Simulation summary

When a Si dangling bond (backed by two Si and one Ge, a centre of the Pb family) near the interface of SiO2 on Si0.75Ge0.25(001) strained to Si (0.9 Å into the Si0.75Ge0.25 from interface 1, total charge -1, reaction: Si-H → bare Si + H in a nearby bond) is calculated with HISS (remark: one path at one site in one model; the bonds that change differ from those named; the products have a lower arrangement; the same calculation in HSE06 missed its lab check), the reverse energy barrier is 0.04 eV.